Within DFT (LDA), SiSeS (space group Ima2, no. 46) (remark: doubtful: it includes the strain energy of another functional's geometry) is found to have an energy of mixing from SiSe2 and SiS2 in the C2/c structure of 4.780 meV/atom.